## ZrRhAs (F-43m), (110) surface, 8.5 Å film
DFT-HSE06 results
calculated Eg: 0.59 eV

## MgCd3S2Se2 (R3m), (11-20) surface, 4.2 Å film
DFT-PBEsol results
IP: 5.99 eV

## ScIrCoSn (F-43m, cubic), (110) facet, d_slab = 4.4 Å
DFT-r2SCAN results
remark: doubtful
average DOS within approximately ±0.2 eV of the Fermi level: 0.543 states/eV per atom

## NbV3S8 (Imm2, orthorhombic)
SevenNet-0 (machine-learned potential) results
remark: doubtful: it includes the strain energy of another functional's geometry
formation energy: -0.86 eV per atom